{"compound": "ordered Hf0.4Zr0.4Ti0.2N(110) surface", "space_group": "No. 107", "system": "film 9.0 angstroms in thickness", "method": "r²SCAN+SOC", "workfunction [eV]": 2.04}
{"compound": "Fe1 Mo1 V2(110) surface", "space_group": "No. 225", "system": "film 6.2 angstroms in thickness", "method": "HISS+SOC", "workfunction [eV]": 4.78}
{"compound": "Ni2 Sc2 Zr3(001) surface", "space_group": "No. 12", "system": "film 15.0 angstroms in thickness", "method": "HISS", "workfunction [eV]": 3.23}
{"compound": "Hf1 Se1 Te1", "space_group": "No. 12", "system": "ultrathin sheet, 1 monolayer", "method": "rVV10", "workfunction [eV]": 4.92}
{"compound": "Mg2 Ti1 Zr2(110) surface", "space_group": "No. 139", "system": "film 4.3 angstroms in thickness", "method": "HSE06", "workfunction [eV]": 3.58}
{"compound": "ε-Cu3Sn", "space_group": "Pmmn", "system": "(001) surface, 14.3 Å film", "method": "PBEsol", "workfunction [eV]": 4.53}
{"compound": "Co4 Mn1(100) surface", "space_group": "No. 87", "system": "film 8.2 angstroms in thickness", "method": "r²SCAN", "workfunction [eV]": 4.08}
{"compound": "Hf1 Ta5 W6(001) surface", "space_group": "No. 71", "system": "film 20.5 angstroms in thickness", "method": "HISS", "workfunction [eV]": 5.14}